First-principles data

DFT (r2SCAN) predicts that a random substitutional alloy of AgAl<sub>x</sub>Ga<sub>1−x</sub>Se<sub>2</sub> (x = 0.25) (I-42d) has a ΔH<sub>f</sub> of -0.59 eV/atom. DFT (r2SCAN) predicts that a random substitutional alloy of Fe<sub>1−x</sub>Cr<sub>x</sub> (x = 0.25) (Im-3m) (remark: One of its two starts of the spins gave no result, and may have been far lower, so its energies are only upper limits) has a ΔH<sub>f</sub> of 0.11 eV/atom.